DFT results

| Crystal | Space group | System | Functional | Remark | Result | expt. |
|---|---|---|---|---|---|---|
| Pb2GaVO6 | P4/mmm | - | PET-MAD-S 1.6 (machine-learned potential) | - | frequency of the lowest Γ-point optical mode (negative values denote imaginary frequencies) -408.4 cm-1 | - |
| InBN2 | P3m1, No. 156 | - | SevenNet-l3i5 (machine-learned potential) | - | frequency of the lowest Γ-point optical mode (negative values denote imaginary frequencies) 174.6 cm-1 | - |
| ordered Hf0.5Zr0.5O2 | P-4m2, No. 115 | under 4 GPa | DFT (PBE) | - | frequency of the lowest Γ-point optical mode (negative values denote imaginary frequencies) 85.46 cm-1 | - |
| ZrSi5N8 | Pm, No. 6 | - | GFN1-xTB (tight binding) | - | frequency of the lowest Γ-point optical mode (negative values denote imaginary frequencies) 65.00 cm-1 | - |
| ordered W0.25Mo0.75S2 | Pmm2, No. 25 | - | PBE+D3(BJ) | - | frequency of the lowest Γ-point optical mode (negative values denote imaginary frequencies) 33.86 cm-1; average ε∞ 12.46; long-wavelength refractive index n∞ averaged over polarisation directions 3.530 | - |
| Ba2TiSnO6 | Fm-3m, No. 225 | +1.2% biaxial strain parallel to (001) | rigid-ion Morse (force field) | - | frequency of the lowest Γ-point optical mode (negative values denote imaginary frequencies) 121.7 cm-1 | - |
| Hf3NbO8 | P-4m2, No. 115 | - | CHGNet 0.3.0 (machine-learned potential) | - | frequency of the lowest Γ-point optical mode (negative values denote imaginary frequencies) -42.32 cm-1 | - |
| L10 PtPd | - | - | DFT (PBEsol) | - | frequency of the lowest Γ-point optical mode (negative values denote imaginary frequencies) 150.3 cm-1 | - |
| HfNbN2 | P-6m2, No. 187 | - | MACE-MPA-0 (machine-learned potential) | - | frequency of the lowest Γ-point optical mode (negative values denote imaginary frequencies) 101.9 cm-1 | - |
| GeSSe | - | sheet, -1% biaxial strain in its plane | MACE-MPA-0 (machine-learned potential) | - | frequency of the lowest Γ-point optical mode (negative values denote imaginary frequencies) 126.4 cm-1 | - |
| Cd2SSe | P3m1 | -3% biaxial strain in the (0001) plane | DFT (PBEsol) | - | frequency of the lowest Γ-point optical mode (negative values denote imaginary frequencies) 33.78 cm-1 | - |
| W2MoSi6 | C2/m, No. 12 | +0.5% biaxial strain parallel to (010) | DFT (PBEsol) | - | frequency of the lowest Γ-point optical mode (negative values denote imaginary frequencies) 128.2 cm-1 | - |
| MgI2 | - | 2D sheet, uniaxial strain εyy = -1.6%, y in-plane and ⊥ shortest lattice vector | vdW-DF-cx | - | frequency of the lowest Γ-point optical mode (negative values denote imaginary frequencies) 61.85 cm-1 | - |
| W3Ag | P2/m | - | PET-OMAD-S (machine-learned potential) | - | frequency of the lowest Γ-point optical mode (negative values denote imaginary frequencies) 64.47 cm-1 | - |
| zinc-blende SiC | - | +0.5% biaxial strain parallel to (001) | DFT (PBEsol) | - | frequency of the lowest Γ-point optical mode (negative values denote imaginary frequencies) 779.8 cm-1; average ε∞ 7.088; long-wavelength refractive index n∞ averaged over polarisation directions 2.662; optical birefringence (extraordinary minus ordinary) -0.006 | unstrained SiC (3C, F-43m): electronic permittivity = 6.5; unstrained SiC (cubic, F-43m): refractive index = 2.65 (at 589 nm); unstrained SiC (α (4H or 6H)): size of the birefringence = 0.043 (single crystal, at 589 nm) |
| MoFeNi | P3m1, No. 156 | - | EAM (force field) | - | frequency of the lowest Γ-point optical mode (negative values denote imaginary frequencies) 68.72 cm-1 | - |
| GeSi3 | R3m | - | DFT (PBE) | - | frequency of the lowest Γ-point optical mode (negative values denote imaginary frequencies) 94.55 cm-1 | - |
| HfSiC2 | P63mc, No. 186 | under 7.5 GPa | DFT (PBEsol) | - | frequency of the lowest Γ-point optical mode (negative values denote imaginary frequencies) 36.72 cm-1 | - |
| Fe3Co2Ni | P4/mmm, No. 123 | - | PET-OMat-S (machine-learned potential) | - | frequency of the lowest Γ-point optical mode (negative values denote imaginary frequencies) 119.1 cm-1 | - |
| hcp Ru | P63/mmc, No. 194 | - | CHGNet 0.3.0 (machine-learned potential) | - | frequency of the lowest Γ-point optical mode (negative values denote imaginary frequencies) 82.42 cm-1 | - |
| Pb2Zr2P3Cl3 | P-6m2, No. 187 | - | PET-MAD-S 1.6 (machine-learned potential) | - | frequency of the lowest Γ-point optical mode (negative values denote imaginary frequencies) -54.33 cm-1 | - |
| ZrSe2 | P-3m1, No. 164 | - | GFN1-xTB (tight binding) | doubtful: it relaxed to a cell whose proportions differ from the given one's by over 8% | frequency of the lowest Γ-point optical mode (negative values denote imaginary frequencies) 132.1 cm-1 | - |
| trigonal Te | - | - | vdW-DF-C09 | - | frequency of the lowest Γ-point optical mode (negative values denote imaginary frequencies) 63.81 cm-1 | - |
| CdAs2 | I4122, No. 98 | +3% biaxial strain parallel to (001) | DFT (PBEsol) | - | frequency of the lowest Γ-point optical mode (negative values denote imaginary frequencies) 47.99 cm-1 | - |